Compound  Case  Functional  Remark  Work function of the unfunctionalized surface [eV]
bare Cu(111)  ordered monolayer of the thiol C4H10S (R-SH → RS* + ½ H2, R = butyl), 4.55 molecules per nm², 1 per cell  optB88-vdW on rev-vdW-DF2 geometries  not checked against measurements; noisy by about 0.05 eV  5.07
bare Mo(110)  ordered monolayer of the amine C4H11N (R-NH2 → RNH2*, R = butyl), 4.09 molecules per nm², 2 per cell  optB88-vdW on rev-vdW-DF2 geometries  not checked against measurements; noisy by about 0.05 eV  4.85
clean gold (111) surface  ordered monolayer of the phosphonic acid C10H6F17O3P (R-PO(OH)2 → RPO3H* + ½ H2, R = 1H,1H,2H,2H-perfluorodecyl), 2.29 molecules per nm², 1 per cell  optB88-vdW on rev-vdW-DF2 geometries  not checked against measurements; noisy by about 0.05 eV; without the herringbone reconstruction  5.50